Simulation summary

At the DD-RSH-CAM level, C on Hf's site in HfO2 (Pca21) (remark: a charge may not be stable; the carriers may be the host's own) shows a charge-state transition level (+4/+3) referenced to the VBM of 1.29 eV, a charge-state transition level (+4/+3) under the CBM of 5.81 eV, a charge-state transition level (+3/+2) referenced to the VBM of 1.44 eV, a charge-state transition level (+3/+2) under the CBM of 5.67 eV, a charge-state transition level (+2/+1) referenced to the VBM of 1.56 eV and a charge-state transition level (+2/+1) under the CBM of 5.54 eV.
According to HSE, a pair made of a carbon-on-oxygen substitution and the hydrogen interstitial (C_O–H_i) in β-Ga2O3 (#12) (ground-state structure at each charge state q) (remark: its two charges lie on unlike sites or axes; not checked against measurements) has a charge-state transition level (+3/+1) referenced to the VBM of 2.34 eV, a shift per unit pressure of the (+3/+1) defect level measured from the valence band edge, ET − EV of 0 meV/GPa and a pressure coefficient of EC − ε(+3/+1) of 46 meV/GPa.
According to r²SCAN, a pair made of a chlorine-on-oxygen substitution and an oxygen monovacancy (Cl_O–V_O) in baddeleyite (ZrO2) (ground-state structure at each charge state q) (remark: its two charges lie on unlike sites or axes; not checked against measurements) has a charge-state transition level (+3/+2) referenced to the VBM of 3.00 eV, a shift per unit pressure of the (+3/+2) defect level measured from the valence band edge, ET − EV of -45 meV/GPa and a pressure coefficient of EC − ε(+3/+2) of 46 meV/GPa.
At the DD-RSH-CAM level, interstitial N in zinc-blende GaSb (F-43m) (remark: an unsure finite-size correction; a lower state may be missing; spin-orbit coupling matters here, and is left out; this method missed its lab check) shows a charge-state transition level (0/-1) referenced to the VBM of 0.35 eV and a charge-state transition level (0/-1) under the CBM of 0.66 eV.
At the rev-vdW-DF2 level, Hf on S's site in free-standing monolayer 2H-MoS2 (remark: such values missed their lab check) shows a charge-state transition level (+1/0) referenced to the VBM of 0.13 eV, a charge-state transition level (+1/0) under the CBM of 1.60 eV and a CTL (+1/0) w.r.t. vacuum of -6.03 eV.
At the DD-r2SCAN level, a phosphorus-on-indium antisite defect (P_In) in ZB InP (ground-state structure at each charge state q) shows a charge-state transition level (+2/+1) referenced to the VBM of 0.96 eV, a shift per unit pressure of the (+2/+1) defect level measured from the valence band edge, ET − EV of 18 meV/GPa and a pressure coefficient of EC − ε(+2/+1) of 70 meV/GPa.
According to HSE, a bismuth-on-copper substitution (Bi_Cu) in Cu2O (#224) (remark: spin-orbit coupling matters here, and is left out) has a charge-state transition level (+1/0) referenced to the VBM of 0.69 eV and a charge-state transition level (+1/0) under the CBM of 1.35 eV.
According to HSE, interstitial Pt in wurtzite GaN (P63mc) (remark: a lower state may be missing; spin-orbit coupling matters here, and is left out; less sure for a partly filled d or f shell; the host's gap may be too narrow; this method missed its lab check) has a charge-state transition level (+2/+1) referenced to the VBM of 0.69 eV, a charge-state transition level (+2/+1) under the CBM of 2.52 eV, a charge-state transition level (+1/0) referenced to the VBM of 1.43 eV and a charge-state transition level (+1/0) under the CBM of 1.78 eV.
According to dielectric-dependent range-separated hybrid r2SCAN, Ti adsorbed on free-standing monolayer 1T-ZrSe2 (remark: such values missed their lab check) has a charge-state transition level (0/-1) referenced to the VBM of 1.44 eV, a charge-state transition level (0/-1) under the CBM of 0.38 eV and a CTL (0/-1) w.r.t. vacuum of -5.05 eV.
At the HSE level, O_N (inner site) in free-standing monolayer WSi2N4 (remark: such values missed their lab check) shows a charge-state transition level (+1/-1) referenced to the VBM of 1.87 eV, a charge-state transition level (+1/-1) under the CBM of 0.77 eV and a CTL (+1/-1) w.r.t. vacuum of -3.62 eV.
At the HSE level, a vacancy of Sn beside a vacancy of S in free-standing monolayer 1T-SnS2 (remark: an unsure charge correction; a charge is only barely stable; such values missed their lab check) shows a charge-state transition level (0/-2) referenced to the VBM of 2.44 eV, a charge-state transition level (0/-2) under the CBM of 0.08 eV and a CTL (0/-2) w.r.t. vacuum of -5.00 eV.
According to HSE, Re on Mo's site in free-standing monolayer 2H-MoTe2 (remark: such values missed their lab check) has a charge-state transition level (+1/0) referenced to the VBM of 0.83 eV, a charge-state transition level (+1/0) under the CBM of 0.74 eV, a CTL (+1/0) w.r.t. vacuum of -4.39 eV, a charge-state transition level (0/-1) referenced to the VBM of 1.35 eV, a charge-state transition level (0/-1) under the CBM of 0.22 eV and a CTL (0/-1) w.r.t. vacuum of -3.87 eV.
At the HSE level, a rhodium-on-silicon substitution (Rh_Si) in β-Si3N4 (remark: less sure for a partly filled d or f shell; an unsure finite-size correction; the carriers may be the host's own; a charge may not be stable; the host's gap may be too narrow) shows a charge-state transition level (-4/-5) referenced to the VBM of 5.46 eV and a charge-state transition level (-4/-5) under the CBM of 0.30 eV.
According to G₀W₀@r2SCAN + r2SCAN relaxation energies, a lead-on-silicon substitution (Pb_Si) in Si2ON2 (#36) (remark: spin-orbit coupling matters here, and is left out; the host's gap may be too narrow; a doubtful quasiparticle; not converged with the cell's size; not checked against measurements) has a charge-state transition level (0/-2) referenced to the VBM of 4.12 eV.
According to HSE, Se-substitutional I in freestanding ML 2H-WSe2 (remark: such values missed their lab check) has a charge-state transition level (+1/0) referenced to the VBM of 1.29 eV, a charge-state transition level (+1/0) under the CBM of 0.79 eV, a CTL (+1/0) w.r.t. vacuum of -4.19 eV, a charge-state transition level (0/-1) referenced to the VBM of 2.12 eV, a charge-state transition level (0/-1) under the CBM of -0.04 eV and a CTL (0/-1) w.r.t. vacuum of -3.36 eV.
According to r2SCAN with HSE06 band edges, a sulfur-on-germanium substitution (S_Ge) in ordered Ge0.25Si0.75 (#115) (chemically ordered alloy) (remark: may be too deep; only probably shallow; this method missed its lab check) has a charge-state transition level (+1/0) referenced to the VBM of 0.84 eV and a charge-state transition level (+1/0) under the CBM of 0.08 eV.
At the r2SCAN+rVV10+SOC level, O on Cl's site in free-standing monolayer BiOCl (remark: such values missed their lab check) shows a charge-state transition level (0/-1) referenced to the VBM of 0.62 eV, a charge-state transition level (0/-1) under the CBM of 2.23 eV and a CTL (0/-1) w.r.t. vacuum of -7.12 eV.
According to r²SCAN, P on Si's site next to interstitial H in 4H-SiC (P63mc) (on the hexagonal site of Si, net spin 0 μB at charge +2 and 1 μB at charge +1, in a metastable form at charge +2) (remark: one charge is never the lowest (negative U); the pair isn't bound at some charges; this method missed its lab check) has a charge-state transition level (+2/+1) referenced to the VBM of 1.15 eV and a charge-state transition level (+2/+1) under the CBM of 1.46 eV.
At the DD-r2SCAN level, a pair made of the fluorine interstitial and the hydrogen interstitial (F_i–H_i) in low quartz (SiO2) (μ_tot(q = -1) = 1 μB, μ_tot(q = -2) = 0 μB) (remark: one charge is never the lowest (negative U); the pair isn't bound at some charges) shows a charge-state transition level (-1/-2) referenced to the VBM of 7.20 eV and a charge-state transition level (-1/-2) under the CBM of 3.38 eV.
According to DD-RSH-CAM, F on P's site in zinc-blende BP (F-43m) has a charge-state transition level (+1/0) referenced to the VBM of 0.76 eV, a charge-state transition level (+1/0) under the CBM of 1.20 eV, a charge-state transition level (0/-1) referenced to the VBM of 1.83 eV and a charge-state transition level (0/-1) under the CBM of 0.12 eV.
Measurements on Si (Fd-3m) find a defect level below the conduction band of 0.4 eV (single crystal, for Hf, donor, interstitial, DLTS). According to r²SCAN, interstitial Hf in diamond cubic Si (Fd-3m) (net spin 3 μB at charge +1 and 2 μB at charge 0) (remark: the spin is unsure; this method missed its lab check) has a charge-state transition level (+1/0) referenced to the VBM of 0.57 eV and a charge-state transition level (+1/0) under the CBM of 0.20 eV.
According to r2SCAN with HSE06 band edges, a molybdenum-on-niobium substitution (Mo_Nb) in ζ-Nb2O5 (remark: less sure for a partly filled d or f shell; the host's gap is unsure) has a charge-state transition level (+1/0) referenced to the VBM of 3.14 eV and a charge-state transition level (+1/0) under the CBM of 0.92 eV.
At the DD-RSH-CAM level, an arsenic-on-magnesium substitution (As_Mg) in MgAl2O4 spinel (#227) (remark: the host's gap may be too wide) shows a charge-state transition level (+3/+1) referenced to the VBM of 4.75 eV, a charge-state transition level (+3/+1) under the CBM of 4.49 eV, a charge-state transition level (+1/0) referenced to the VBM of 5.83 eV, a charge-state transition level (+1/0) under the CBM of 3.40 eV, a charge-state transition level (0/-1) referenced to the VBM of 6.89 eV and a charge-state transition level (0/-1) under the CBM of 2.35 eV.
At the dielectric-dependent range-separated hybrid r2SCAN level, substitutional S on the Ge site in a freestanding puckered GeS monolayer (remark: one charge is never the lowest in HSE06 (negative U); an unsure charge correction; such values missed their lab check) shows a charge-state transition level (-1/-2) referenced to the VBM of 2.08 eV, a charge-state transition level (-1/-2) under the CBM of 1.38 eV and a CTL (-1/-2) w.r.t. vacuum of -4.06 eV.